Computed values

## tetragonal AlCo4Si3Ge4 (I-42m, no. 121)
GGA-PBEsol results
density of states N(E) averaged over approximately EF ± 0.4 eV: 0.537 states/eV per atom
E_mix (ref. CoSiGe and CoAlGe, both P4/nmm): -3.957 meV per atom